DFT results

ωB97M-V//ωB97X-D3(BJ) gives the gas-phase dissociative electron attachment e⁻ + Nb(NtBu)H3 → NbH3 + NtBu⁻ (remark: not checked against measurements; unsure, as CCSD(T) disagrees; a structure keeps a stray imaginary mode) a thermochemical threshold energy at 0 K of 5.49 eV.